Computed values

BaCa5As4 (#12) by r2SCAN+rVV10 shifted to the HSE06 gap -> refractive index along the b axis at 589 nm 3.18, n(589 nm) at 46° from c 3.22, refractive index for 589 nm light polarised at an angle of 41° to the a-axis 3.47
CsIn2I3 (#15) by r2SCAN+rVV10 -> average QTAIM atomic volume of Cs 40.1 Å³, average QTAIM atomic volume of In 34.8 Å³, average QTAIM atomic volume of I 54.7 Å³